Computed values

amorphous indium gallium zinc oxide with an atomic ratio of In:Ga:Zn = 3:1:1, Zn atom (bonded to 4 O; 2.54 Å from the defect) at interstitial H (charge -1; as a hydroxyl; nearest metals Zn at 2.5 Å, Ga at 2.5 Å, Zn at 2.5 Å, In at 2.6 Å and In at 2.8 Å)
functional: HSE06 on r²SCAN geometries
remark: such values missed their lab check; a learned potential made the glass; it may ionize in a larger cell; metals trap two of the electrons, and in HSE06 such forms are almost never as stable as charge +1; includes a lasting rearrangement of the glass
quadrupole coupling C_Q of ⁶⁷Zn: -24.1 MHz

In-Zn-O in the amorphous phase (In:Zn at. ratio 1:5), Zn atom (bonded to 4 O at 1.95 to 2.00 Å) (the higher in coupling of 2 such), pristine, quenched model 1
functional: HSE06 on r²SCAN geometries
remark: such values missed their lab check; a learned potential made the glass
quadrupole coupling C_Q of ⁶⁷Zn: 14.4 MHz